Computed values

Calculations on tetragonal LaNaCs₂Br₄Cl₂ [#139] with PBEsol (remark: doubtful: the cell and its end members may not have kept one structure) yield a ΔH_mix relative to Cs₂NaLaCl₆ (I4/mmm) and Cs₂NaLaBr₆ (I4/mmm) of 0.722 meV per atom.